Calculated properties

Compound	Symmetry	System	Theory	Remark	Result
GaPbIO6(11-20)	P312	thickness t = 7.8 Å	r2SCAN	-	calculated direct band gap 2.243 eV
MgHg3Zn2Te6	P3m1	aluminum substituting for mercury (Al_Hg) (site 1 of 3), site fraction 1/9	r2SCAN	doubtful	ΔE_sub -0.15 eV
Cs3RbLi4Si2O8	P1	-	SevenNet-0+D3(BJ) (machine-learned potential)	-	formation enthalpy -2.31 eV per atom
Ir3RhP8	P1	-	r2SCAN	-	V/N 15.2 Å³ per atom
Au5In6Sb4	P1	neutral gold vacancy (V_Au) (site 4 of 5), 30-atom cell, chemical potentials of the pure elements	r2SCAN	-	formation enthalpy 0.70 eV
Ti2NbZn	P4/mmm	neutral niobium vacancy (V_Nb), periodic cell with 32 atoms	HSE06	-	D(E) averaged from about 0.4 eV below to about 0.4 eV above EF 0.815 states/eV per atom
CaP2N4	Cc	molybdenum substituting for phosphorus (Mo_P) (site 2 of 2), site fraction 1/8	PBEsol	-	ΔE_sub 2.62 eV
CoNi4Cu2	C2/m	-	EAM (force field)	-	isotropic aggregate VS 2.937 km/s; Debye temperature derived from elastic moduli 436.6 K
Ca2Ir3PtSi4	C222	-	r2SCAN	-	lattice parameter a 5.762 Å; b-axis lattice constant 5.771 Å; cell length c 10.11 Å
D022 TaAl3	-	beryllium substituting for aluminum (Be_Al) (site 1 of 2), doped with 16.7% beryllium	PBEsol	-	D(E) averaged from about 0.4 eV below to about 0.4 eV above EF 0.278 states/eV per atom
MgLa2Ni4Sb3	P-4m2	neutral Mg-on-Sb antisite (5-fold site), 30-atom cell, from the pure elements	TM	doubtful: it includes the strain energy of another functional's geometry	formation enthalpy 2.47 eV
La3FeAl3Si2(10-10)	P-62m	thickness t = 6.1 Å	PBEsol	-	workfunction 3.18 eV
LaNi2BiAs	P4/nmm	-	LDA	doubtful	D(E) averaged from about 0.2 eV below to about 0.2 eV above EF 0.440 states/eV per atom
GaAlB2P4(010)	Cm	thickness t = 3.5 Å	r2SCAN	-	surface energy γ 0.73 J m⁻²
Sn2GeSi9	P1	-	vdW-DF-cx	-	calculated energy separation between the highest filled and lowest empty states 0.180 eV
IrB(11-20)	P-6m2	thickness t = 4.5 Å	SOGGA	-	workfunction 5.44 eV
Hf4Ti2Al3C3	C2/c	neutral carbon vacancy (V_C) (site 1 of 2), 24-atom cell, chemical potentials of the pure elements	PBEsol	-	formation enthalpy 3.19 eV
Sn2Si5Ge7	P1	arsenic substituting for germanium (As_Ge) (site 2 of 7), site fraction 1/14	HSE06	doubtful	ΔE_sub 0.55 eV
Ag2VPO6	C2/m	-	DD-r2SCANH	-	calculated largest Eg near the Fermi energy 3.333 eV; calculated energy separation between the highest filled and lowest empty states 3.333 eV
Be17Ta2	R-3m	neutral Be vacancy (12-fold site), 38-atom cell	WC	-	D(E) averaged from about 0.4 eV below to about 0.4 eV above EF 0.193 states/eV per atom
SnGeS2Se2	P21/m	isolated sheet, 2 ML	r2SCAN+rVV10	-	average nearest-neighbor distance 2.508 Å; vertical height h between the lowest and highest atoms 8.933 Å; mean interlayer spacing ⟨d⟩ 5.915 Å
Hf4CN	I41md	(110) surface, 10.7 Å film	PET-MAD-S 1.6 (machine-learned potential)	-	surface energy γ 2.72 J m⁻²
TiNb5Ge2	Amm2	-	PET-MAD-S 1.6 (machine-learned potential)	-	V/N 17.0 Å³ per atom
Rb2NbBr4I2	I4/mmm	neutral rubidium vacancy (V_Rb), periodic cell with 36 atoms	HSE06	doubtful: a missing or small moment may come from starting with too little spin, or none	D(E) averaged from about 0.4 eV below to about 0.4 eV above EF 0.444 states/eV per atom
Zr3AgZn2	P4/mmm	neutral Zn vacancy, 24-atom cell	r2SCAN	-	mean outward relaxation of the nearest neighbours around the defect -0.069 Å; maximum host-atom displacement 0.086 Å
Mn2Ta2O7	C2/m	phosphorus substituting for tantalum (P_Ta), site fraction 1/6	r2SCAN+rVV10	not the ground state	calculated largest Eg near the Fermi energy 2.255 eV; calculated energy separation between the highest filled and lowest empty states 2.255 eV
Nb3B2	P4/mbm	-	HSE03	-	D(E) averaged from about 0.4 eV below to about 0.4 eV above EF 0.265 states/eV per atom
Ta2Ga2O2BrCl7	P1	-	SevenNet-l3i5 (machine-learned potential)	doubtful: it includes the strain energy of another functional's geometry	formation enthalpy -1.47 eV per atom
Zr2Sn2S3Se5	P3m1	neutral antisite tin on the sulfur sublattice (Sn_S) (site 3 of 3), 36-atom cell, chemical potentials of the pure elements	LDA	doubtful: it includes the strain energy of another functional's geometry	formation enthalpy 3.73 eV
Ti6NO2	P-31m	neutral boron interstitial (B_i), 27-atom cell, chemical potentials of the pure elements	AM05	doubtful: it includes the strain energy of another functional's geometry	formation enthalpy -0.58 eV
NbNiSn(110)	F-43m	thickness t = 12.6 Å	PBEsol	-	surface energy γ 1.56 J m⁻²
Pd5Al2(001)	C2/c	thickness t = 7.1 Å	PET-MAD-S 1.6 (machine-learned potential)	-	surface energy γ 1.71 J m⁻²